[DD-r2SCAN] MgO in Fm3̄m, P at the O position, most favourable atomic arrangement for each defect charge (remark: not checked against measurements): ΔV_rel (q = -1, EF = EV) = 24.6 Å3, relaxation volume in charge state -1 with the Fermi level at the conduction band minimum = 14.2 Å3, biaxial strain coefficient of the formation energy ((001) plane, tensile strain positive) in charge state -1, Fermi energy at the valence-band maximum = -388 meV/%, dE_f/dε (uniaxial stress ∥ [110], tensile ε > 0, q = -1, EF = E_VBM) = -182 meV/%
[r2SCAN+rVV10] a free-standing (001) film of 5 cation layers cut from θ (C2/m) Al2O3, indexed on a 11.8 × 2.9 × 5.6 Å cell, bare (remark: not checked against measurements): diagonal component of the surface stress tensor along the 2.90 Å cell edge (tension positive) = -2.65 N/m, surface stress ⊥ 2.90 Å cell edge (+ tensile, − compressive) = 5.58 N/m, surface shear stress magnitude along the 2.90 Å cell vector = 0.00 N/m
[B3LYP-D4/C-PCM] second intermediate in the aqueous cleavage of the Si-Ge bond of SiH2(GeH3)-GeH3 (a cluster model of SiGe) by F⁻, 3 further explicit waters, etchant at 1 mol/L, associative path; at this point: with the bond broken and a new group on the center: Si(central)–Ge(leaving) bond length = 3.613 Å, new-bond length d(Si–F) = 1.680 Å, ∠(new ligand–central atom–leaving group) = 166 degrees
[optB88-vdW//rev-vdW-DF2] elementary step ScI₃* → ScI₂* + I* at the Al/Sc-terminated (111) surface of Al₃Sc (remark: the same calculation in rev-vdW-DF2 missed its lab check): forward barrier Ea,fwd, referenced to the adsorbed reactant = 0.71 eV, apparent activation energy relative to the gas-phase reactant = -2.94 eV
[r2SCAN+rVV10] a free-standing (110) film of 6 cation layers cut from tetragonal (P42/nmc) HfO2, indexed on a 3.6 × 3.6 × 5.2 Å cell, with 1 H2O taken up on each face per 26 Å² cell (remark: not checked against measurements; it may have no barrier to the lower form; only metastable): formation energy relative to monoclinic P21/c bulk and gas-phase H₂O at 0 K = 383.9 meV per cation, E − E_min (E_min: lowest energy found for this film) = 201 meV per cation
[scalar-relativistic r2SCAN] isolated neutral Al–K diatomic system, lowest-lying state found, unrestricted orbitals: difference between the numbers of majority- and minority-spin electrons at 1.3 Å = 2, difference between the numbers of majority- and minority-spin electrons at 1.4 Å = 2, difference between the numbers of majority- and minority-spin electrons at 1.5 Å = 2, difference between the numbers of majority- and minority-spin electrons at 1.6 Å = 2, difference between the numbers of majority- and minority-spin electrons at 1.8 Å = 2, difference between the numbers of majority- and minority-spin electrons at 2 Å = 2
[DFT-r2SCAN] S at the fcc Cu Σ13 (510)[001] symmetric tilt boundary, energetically preferred site, 0.98 nm² of boundary area per solute atom: nearest Cu neighbour distance from the S solute = 2.26 Å, Bader charge of solute S = -0.78 e, V_Vor(S solute) = 12.5 Å3
[LAK on r2SCAN geometries] amorphous InGaZnO4, Ga atom (bonded to 4 O; 2.73 Å from the defect) at interstitial H (charge -1; as a hydroxyl; nearest metals Zn at 2.4 Å, Ga at 2.5 Å, Ga at 2.7 Å, Zn at 2.9 Å and Zn at 2.9 Å) (remark: such values missed their lab check; a learned potential made the glass; it may ionize in a larger cell; metals trap two of the electrons, and in HSE06 such forms are almost never as stable as charge +1): ⁷¹Ga quadrupolar coupling constant C_Q = 16.5 MHz
[ωB97M-V//ωB97X-D3(BJ)] the gas-phase dissociation AlH3(CO)⁺ (in loosely held pieces) → AlH3⁺ + CO (remark: not checked against measurements): fragmentation energy at 0 K = 1.79 eV
[rev-vdW-DF2] AlMe2(OiPr) adsorbed on bare NiAl(110), coverage 1.08 per nm², intact: shortest O_ads–Al_surf bond distance = 1.86 Å
[PBE0-D3(BJ)//ωB97X-D3(BJ)] gas-phase dissociation GaMe2(hfac) → GaMe2 + hfac, hfac: hexafluoroacetylacetonato (remark: not checked against measurements): bond dissociation energy at 0 K = 4.81 eV
[scalar-relativistic MP2] an isolated pair of neutral Mg and Xe atoms, lowest electronic state found, head-on collision, by centre-of-mass energy (remark: not checked against measurements): minimum approach distance at an energy of 1 eV = 2.626 Å, minimum approach distance at an energy of 3 eV = 2.188 Å, minimum approach distance at an energy of 10 eV = 1.775 Å, minimum approach distance at an energy of 30 eV = 1.424 Å, minimum approach distance at an energy of 100 eV = 1.052 Å, minimum approach distance at an energy of 300 eV = 0.789 Å
[DD-PBE0] interstitial hydrogen in amorphous In₂O₃ (remark: a learned potential made the glass; not checked against measurements; some of its traps are shallow in r2SCAN, and may ionise in a larger cell): standard deviation over samples of the +1/-1 occupancy level, each charge at its most stable site = 0.17 eV
[PBEsol + Landauer transport] substitutional Ta on Al sites at the Σ3 (112)[11̄0] STGB in CsCl-structured RuAl, 4.59 solutes per nm² of boundary (remark: the same calculation in r2SCAN missed its lab check on pure metals' clean boundaries; may not be converged): change in specific resistance relative to the clean grain boundary = 0.253 fΩ m², resistance–area product (RA) = 0.876 fΩ m², ⟨R⟩, average electron reflection probability = 54.5 %, Landauer–Büttiker conductance per unit area = 0.6221 ×10¹⁵ S/m²
[r2SCAN+rVV10] free-standing (001) slab of tetragonal (P42/nmc) ZrO₂ with 4 cation layers, bare slab, Miller indices for a 3.6 × 3.6 × 5.2 Å cell (remark: not checked against measurements): cation-plane spacing d(1–2), numbered from the outermost plane, mean of top and bottom = 2.651 Å, cation-plane spacing d(2–3), numbered from the outermost plane, mean of top and bottom = 2.640 Å
[DFT-r2SCAN] Al-terminated C2/m CuAl(001) with one adsorbed Cl atom per cell, cut with its top layer 0.22 Å above the next (Al) layer, termination variant 1, 146 Å² surface cell, cell with β = 125° (remark: not checked against measurements; the bare face reconstructs in this cell): share of surface-reflected electrons that conserve k∥ = 0.60, electron interband reflection coefficient = 0.47
[optB88-vdW//r2SCAN+rVV10] Ru (0001), bare, reaction MeSH → SMe* + H* (by S-H scission; MeSH = methanethiol), 1.01 nm² surface unit cell (remark: not checked against measurements): ΔE, separated reactants → adsorbed products = -2.72 eV
[ωB97M-V/C-PCM//B3LYP-D4 with no outer waters and a literature proton hydration energy] the aqueous half-reaction [SnCl2(OH)2(H2O)2] + 2 e⁻ ⇌ [SnCl2(OH)2]²⁻ + 2 H2O (remark: the same calculation in ωB97M-V/SMD missed its lab check): standard reduction potential vs. SHE = 0.03 V
[r2SCAN + SOC] C15 LuIr₂, DFT-r2SCAN optimised crystal structure: vF (Fermi-surface average) = 2.68 ×10⁵ m/s
[LAK ΔSCF on r2SCAN geometries] amorphous In-Zn oxide (In:Zn = 1:5), O atom (neighbours Zn at 1.93 Å (which has 4 O), Zn at 1.96 Å (4 O), In at 2.12 Å (5 O); 2.46 Å from the defect) at interstitial H (charge -1; as H on metal; nearest metals Zn at 1.6 Å, Zn at 1.7 Å, Zn at 2.7 Å, Zn at 2.8 Å and In at 2.8 Å) (remark: not checked against measurements; a learned potential made the glass; usually not the lowest form at this charge; without the cell's charged background, about 0.2 eV higher per unit of positive charge): XPS chemical shift ΔEb of the O 1s level relative to its mean in the defect-free film = -0.41 eV
[r2SCAN + SOC] AuAl in P2₁/m (remark: not checked against measurements): ballistic-limit conductance per cross-sectional area, current crossing the (001) plane = 0.632 ×10¹⁵ S/m², ballistic-limit conductance per cross-sectional area, current crossing the (100) plane = 0.398 ×10¹⁵ S/m², ballistic-limit conductance per cross-sectional area, current crossing the (010) plane = 0.473 ×10¹⁵ S/m², ballistic-limit conductance per cross-sectional area, current crossing the (110) plane = 0.484 ×10¹⁵ S/m², ballistic-limit conductance per cross-sectional area, current crossing the (101) plane = 0.549 ×10¹⁵ S/m², ballistic-limit conductance per cross-sectional area, current crossing the (011) plane = 0.540 ×10¹⁵ S/m²
[DFT-r2SCAN] amorphous In-Ga-Zn-O (In:Ga:Zn = 1:3:6), Zn atom (bonded to 4 O; to 5 O without the defect; 2.55 Å from the defect) at an O vacancy (charge +2; the missing O was bonded to 2 Ga and 2 Zn; nearest metals Zn at 2.4 Å, Ga at 2.4 Å, Zn at 2.5 Å, Ga at 3.0 Å and Zn at 3.1 Å) (remark: such values missed their lab check; a learned potential made the glass): C_Q (e²qQ/h) of ⁶⁷Zn = 42.8 MHz, asymmetry parameter of the nuclear quadrupole interaction = 0.06
[DFT-r2SCAN] Ag in Fm-3m, Rh on Ag's site (remark: the same calculation in PBEsol missed its lab check): Ω_rel = -4.7 Å3, rate of change of formation energy with (111) in-plane biaxial tensile strain = 33 meV/%, strain coefficient of the formation energy for uniaxial stress along [100], tension positive = 4 meV/%
[DFT-HSE06] layer-ordered wurtzite AlN with B on 25% of cation sites, filling one basal plane after the next adjacent one, fully relaxed Al₃₆B₁₂N₄₈ supercell: stiffened longitudinal acoustic velocity along c = 11.83 km s⁻¹
[CCSD(T)//ωB97X-D3(BJ)] gas-phase dissociative ionization e⁻ + 1-C6H12 → CH3CH2CH2CHCHCH2⁺ + H + 2 e⁻, parent molecule: 1-hexene: thermochemical threshold at 0 K = 10.92 eV
[r2SCAN+rVV10] CO on the fully Si–H terminated Si(111) surface, non-dissociative adsorption, θ = 0.87 nm⁻² (remark: not checked against measurements): Ead (negative values indicate attraction to the surface) = -0.07 eV
[B2GP-PLYP-D3(BJ)//ωB97X-D3(BJ)] gaseous InH3(OMe2), name: (dimethyl ether)trihydridoindium (remark: not checked against measurements): ionisation energy (vertical) = 9.61 eV, EA (adiabatic, anion made up of loosely associated fragments) = 0.05 eV, negative-ion vertical detachment energy (ion made up of loosely held fragments) = 1.31 eV
[B3LYP-D4/C-PCM] first intermediate in the aqueous cleavage of the Si-O bond of SiF2-O in the ring SiF2O(SiH2O)3 (a cluster model of SiO2) by HF2⁻, 3 further explicit waters, etchant at 1 mol/L, associative path; at this point: adduct: Si(central)–O(leaving) bond length = 1.671 Å
[B3LYP-D4/C-PCM with no outer waters] aqueous species CrCl₂(OH)₃(H₂O)²⁻, quartet state, octahedral geometry: minimum Cr–Cl bond length = 2.472 Å, longest Cr–Cl bond distance = 2.513 Å, minimum Cr–OH bond distance = 1.925 Å, maximum Cr–OH bond distance = 1.937 Å, Cr–O(H2O) bond length = 2.202 Å
[optB88-vdW//PBE0-D3(BJ)] the gas-phase reaction Al(dmap)I2 → Al(CH3N(CH2)CH3)I2 + CH3CHO, dmap: 1-dimethylamino-2-propoxide (remark: the same calculation in ωB97M-V missed its lab check on main-group barriers; the saddle lies below the separated products): enthalpy of activation at 298 K for a single step = 238.0 kJ mol⁻¹
[HSE06 on r2SCAN geometries] amorphous In-Ga-Zn-O (In:Ga:Zn = 2:1:1), O atom (of a hydroxyl; neighbours Ga at 1.93 Å (which has 4 O), Zn at 2.01 Å (5 O), In at 2.30 Å (6 O); H at 0.974 Å; 0.97 Å from the defect) at interstitial H (charge -1; as a hydroxyl; nearest metals Ga at 2.3 Å, Zn at 2.5 Å, In at 2.7 Å, In at 2.8 Å and Zn at 2.8 Å) (remark: such values missed their lab check; a learned potential made the glass; it may ionize in a larger cell; metals trap two of the electrons, and in HSE06 such forms are almost never as stable as charge +1; includes a lasting rearrangement of the glass): C_Q (e²qQ/h) of ¹⁷O = -6.10 MHz, asymmetry parameter of the nuclear quadrupole interaction = 0.57
[r2SCAN+rVV10] W(110) with a terrace F coverage of 3.5 nm⁻², etch step *WO2F + *F → WO2F2(g) (the W is an adatom, and takes F from the terrace), surface unit cell of 1.13 nm² (remark: other bonds change too; the saddle may be that of another motion): Bader charge of the reacting F atom in the activated complex = -0.69 e